Simulation summary

compound  symmetry  system  experiment  method  remark  result
Cu2ScGaO4  P-3m1  1 + 1 superlattice  -  DFT (PBEsol)  -  mean electronic dielectric constant ε_∞ 6.064; isotropically averaged refractive index n(λ → ∞) 2.463
TiPtSi  F-43m  -  -  DFT (LDA)  -  mean electronic dielectric constant ε_∞ 18.13; isotropically averaged refractive index n(λ → ∞) 4.258; n_e − n_o 0.000
aluminum nitride (AlN)  -  -  electronic permittivity = 4.6, refractive index = 2.2  DFT (PBE)  -  mean electronic dielectric constant ε_∞ 4.474; isotropically averaged refractive index n(λ → ∞) 2.115; n_e − n_o 0.052
HfTiO4  Cmmm  1 + 1 superlattice  HfTiO4 (orthorhombic, Pbcn): refractive index = 2.08 (film, at 550 nm, as deposited, XPS Hf:Ti 0.48:0.52)  DFT (PBE)  -  mean electronic dielectric constant ε_∞ 6.012; isotropically averaged refractive index n(λ → ∞) 2.452
3R-MoSe2  -  -  MoSe2 (2H, P63/mmc): electronic permittivity = 17.1 (in the basal plane, infrared reflectivity)  PBE+D3(BJ)  -  mean electronic dielectric constant ε_∞ 14.67
Ba2F2BrCl  P21/m  2 + 2 superlattice  -  DFT (PBEsol)  -  mean electronic dielectric constant ε_∞ 3.224; isotropically averaged refractive index n(λ → ∞) 1.796
In2IBr  Amm2  1 + 1 superlattice  -  DFT (PBEsol)  doubtful  mean electronic dielectric constant ε_∞ 10.31; isotropically averaged refractive index n(λ → ∞) 3.211
Al2SbAs  P-4m2, no. 115  1 + 1 superlattice  -  DFT (PBEsol)  doubtful  mean electronic dielectric constant ε_∞ 11.30
matlockite-type BaFI  P4/nmm, no. 129  -  -  DFT (r2SCAN)  -  mean electronic dielectric constant ε_∞ 3.467; isotropically averaged refractive index n(λ → ∞) 1.862; n_e − n_o -0.042
Ge2SnSiO8  P1, no. 1  1 + 1 superlattice  -  DFT (PBE)  -  mean electronic dielectric constant ε_∞ 2.863; isotropically averaged refractive index n(λ → ∞) 1.692
WSeS  P-3m1  2 + 2 superlattice  -  r2SCAN+D3(BJ)  -  mean electronic dielectric constant ε_∞ 11.32; isotropically averaged refractive index n(λ → ∞) 3.365
KNaTaNbO6  R3, no. 146  1 + 1 superlattice  -  DFT (PBE)  -  mean electronic dielectric constant ε_∞ 5.271; isotropically averaged refractive index n(λ → ∞) 2.296; n_e − n_o -0.062
indium aluminum gallium oxide (In2AlGaO6)  R3, no. 146  1 + 1 superlattice  -  DFT (PBE)  -  mean electronic dielectric constant ε_∞ 4.497; isotropically averaged refractive index n(λ → ∞) 2.121
magnesium phosphide (Mg3P2)  P-3m1, no. 164  -  -  DFT (PBEsol)  -  mean electronic dielectric constant ε_∞ 9.302; isotropically averaged refractive index n(λ → ∞) 3.050
magnesium cadmium oxide (MgCdO2)  P-4m2, no. 115  -  -  DFT (PBEsol)  doubtful  mean electronic dielectric constant ε_∞ 4.581; isotropically averaged refractive index n(λ → ∞) 2.140